rev-vdW-DF2 gives solid Hf2(C6H18N4Si)2(NMe2)4 (C6H18N4Si has SMILES CN(C)[Si]([N-2])(N(C)C)N(C)C) (molecular crystal, space group P21/c, 2 formula units per primitive cell) (remark: this method missed its lab check on differences between like compounds; melting and decomposition are ignored; this method overstates metal-organics' vapor pressures, on average over tenfold; this functional's sublimation energies depend on the pseudopotentials) a log10 VP (Pa, 25 °C) of -11.2, a log10 VP (Pa, 175 °C) of -0.4, a log10 VP (Pa, 225 °C) of 1.7, a log10 VP (Pa, 275 °C) of 3.4 and a T_sub(P_vap = 1 Torr) of 511 K. HSE06 (partly with r²SCAN force constants) + T-matrix gives an interstitial Zn atom in diamond cubic Si (charge state q = 0) (remark: not checked against measurements; from a small supercell, whose images affect the defect strongly) a resonance frequency for phonon scattering of 2.7 THz. DFT-r2SCAN gives fluorine incorporated in place of oxygen in an amorphous oxide of In, Ga and Zn in the atomic ratio 3:1:1 (Fermi level at the conduction band edge, reference states ½F₂ and ½O₂, oxygen site with original nearest neighbors Zn (1.92 Å) and In (2.06, 2.08 Å)) (remark: a learned potential made the glass; not checked against measurements; one site in one model; the ion has left its site, so it's more like an interstitial near a neutral vacancy; in a larger cell the conduction band may take its electrons) an E_f (q = -1) of -0.10 eV. ωB97X-D3(BJ) gives gaseous MgMe(NH2)⁺ (doublet, cation of: amido(methyl)magnesium) a net atomic charge of magnesium in the Hirshfeld scheme of 0.85 e, a Hirshfeld partial charge on the methyl (Me) ligand of -0.18 e, a Hirshfeld fragment charge of the amide (NH2) ligand of 0.33 e, a Hirshfeld spin density on Mg of 0.04, a spin population on the CH₃ ligand from Hirshfeld analysis of 0.00 and an amido ligand spin population (Hirshfeld) of 0.97. LAK + Boltzmann transport with a constant mean free path gives HfRh3B in Pm-3m (r2SCAN structure) (remark: not checked against measurements; its Fermi surface is small, so slight doping could change this greatly; it has a gap, or nearly one, in some functional, so may be no metal) a Δρ_⊥/ρ_0 (orbital, averaged over three axes, Bλ = 100 T·nm) of 5.7 %, a Δρ_⊥/ρ_0 (orbital, averaged over three axes, Bλ = 1000 T·nm) of 180 %, an orbital Δρ_∥/ρ_0 averaged over three axes at Bℓ = 100 T·nm of 0.11 % and an orbital Δρ_∥/ρ_0 averaged over three axes at Bℓ = 1000 T·nm of 1.3 %. HSE06 ΔSCF on r²SCAN+rVV10 geometries predicts that a Cl atom (bonded to Mo, and to Hf of the surface) of intact adsorbed MoO2Cl2 on clean monoclinic HfO₂(001) surface (surface coverage 0.95 nm⁻²) (remark: not checked against measurements; the surface is metastable, as it has a lower form; partly dissociated, with a bond stretched by over 18%; at best metastable, as a reacted form is lower; a bond of the surface opens) has a ΔBE(Cl 2p3/2) vs. Cl bonded to Mo in MoO₂Cl₂(g) of -2.73 eV. rev-vdW-DF2 predicts that the reaction H2O* → OH* + H* on Ru(0001) precovered with 1.9 (EtCp) per nm² (1.59 nm² cell) (remark: not checked against measurements) has a reaction energy for separately adsorbed reactants and products of -0.55 eV. DFT-r2SCAN gives an In atom (with a share of the trapped electrons; neighbours O at 2.13, 2.23, 2.26 and 2.34 Å; nearest metal In at 2.85 Å; 2.78 Å from the defect) at interstitial H (charge -1; as a hydroxyl; nearest metals Zn at 2.6 Å, Ga at 2.6 Å, In at 2.8 Å, Ga at 2.9 Å and Zn at 3.3 Å) in amorphous 3:2:1 indium-gallium-zinc oxide (remark: not checked against measurements; a learned potential made the glass; metals trap two of the electrons, and in HSE06 such forms are almost never as stable as charge +1; includes a lasting rearrangement of the glass; without the cell's charged background, about 0.2 eV higher per unit of positive charge; with the core hole its sign may differ) an initial-state In 1s binding energy relative to the average for indium in the defect-free film of 0.11 eV and a defect-induced initial-state shift in the In 1s binding energy of the same atom of 0.00 eV. ωB97M(2)//PBE0-D3(BJ) gives the gas-phase reaction RuCp(dmpd) → Ru(dmpd) + Cp (dmpd: 2,4-dimethylpentadienyl) (remark: not checked against measurements; far from the other functionals) a reaction enthalpy for bond cleavage at 298 K of 576.9 kJ/mol. ωB97M-V//ωB97X-D3(BJ) predicts that gaseous W(C2H4)(CO)3 (name: tricarbonyl(ethylene)tungsten) (remark: not checked against measurements) has an electron affinity (adiabatic) of 1.85 eV. rev-vdW-DF2 gives CH3NH2 adsorbed on Ni/Si-terminated NiSi(010) (axes b < a < c) a d_min(N–Si), adsorbate N to surface Si of 1.96 Å, an intramolecular C–H bond length of the adsorbed species of 1.10 Å, an intramolecular C–N bond length of the adsorbed species of 1.49 Å and a max. N-H bond length (adsorbate) of 1.04 Å. B2GP-PLYP-D3(BJ)//ωB97X-D3(BJ) gives dissociative electron attachment to gas-phase WO₂Br yielding Br⁻ and WO₂ (remark: not checked against measurements) a 0 K thermochemical threshold energy of 1.07 eV.